Calculated properties

When Li7Si2 (Pbam) is measured, the density is 1.292 g/cm³.
Task: estimate the DFT-PBE result for Li7Si2 [C2/m].
Answer: density 1.28 g/cm³, cohesive energy 2.45 eV/atom and states at Fermi level 0.27 per eV per atom

Q: What does DFT (r2SCAN) give for monoclinic KGdCuI$_{5}$ [#15]?
A: The density is 4.45 g/cm³, the energy above competing phases is 39 meV/atom and the cohesive energy is 3.13 eV/atom.

Q: What does r²SCAN+rVV10 give for tetragonal tantalum(V) oxybromide [#136]?
A: The density is 5.63 g/cm³, the energy above competing phases is -8 meV/atom and the cohesive energy is 4.78 eV/atom.

Task: estimate the r²SCAN+rVV10 result for orthorhombic manganese tetrafluoride [#43].
Answer: density 3.94 g/cm³, energy above competing phases -119 meV/atom and cohesive energy 4.01 eV/atom

Task: estimate the r²SCAN+D4 result for orthorhombic selenium monobromide [#41].
Answer: density 4.26 g/cm³ and energy above competing phases -1 meV/atom

Task: estimate the DFT (r2SCAN) result for orthorhombic PdZr$_{2}$O$_{5}$ [#65].
Answer: density 5.19 g/cm³, energy above competing phases 182 meV/atom and cohesive energy 6.47 eV/atom

Task: estimate the DFT (r2SCAN) result for SrIn2Po4 [Cccm].
Answer: density 6.96 g/cm³ and cohesive energy 2.90 eV/atom

Task: estimate the DFT (r2SCAN) result for orthorhombic Na$_{2}$Pd$_{3}$Se$_{4}$ [#69].
Answer: density 4.94 g/cm³, energy above competing phases 96 meV/atom and cohesive energy 3.34 eV/atom

Q: What does r²SCAN+rVV10 give for tetragonal Cs$_{2}$AgPdCl$_{5}$ [#123]?
A: The density is 4.18 g/cm³, the energy above competing phases is -16 meV/atom and the cohesive energy is 3.24 eV/atom.

Q: What does DFT-PBE give for tetragonal distrontium germanide [#136]?
A: The density is 3.14 g/cm³, the cohesive energy is 2.73 eV/atom and the states at Fermi level is 0.15 per eV per atom.

As measured, NaIO4 (tetragonal, I41/a) has a density of 4174 kg/m³ (298 K).
Q: What does DFT (r2SCAN) give for monoclinic sodium periodate [#14]?
A: The density is 4.65 g/cm³, the energy above competing phases is 167 meV/atom and the cohesive energy is 2.92 eV/atom.

Q: What does r²SCAN+D4 give for triclinic As$_{3}$SeS$_{5}$I [#2]?
A: The density is 3.45 g/cm³ and the energy above competing phases is 96 meV/atom.